DFT results

surface step CH3C(O)2CHC(CH3)O* + O* → CH3C(O)2CHC(CH2)O* + OH* on the (10-15) face of ruthenium by optB88-vdW//rev-vdW-DF2 (remark: the same calculation in rev-vdW-DF2 missed its lab check) → transition-state energy relative to the separately adsorbed reactants 1.26 eV